{"compound": "Y₂Pt₃CuGe₄", "space_group": "P4̄m2", "system": "neutral vacancy on the Ge sublattice (VGe) (site 1 of 3), 30-atom cell, chemical potentials of the pure elements", "method": "DFT-r2SCAN", "formation energy [eV]": 0.81}
{"compound": "(010) HgZn₂Se₃ surface", "space_group": "Cc", "system": "d_slab = 18.5 Å", "method": "DFT-HSE06", "mean distance to the nearest neighbour [Å]": 2.477, "distance between the film's outermost nuclei [Å]": 16.86, "shortest distance between two atoms [Å]": 2.393}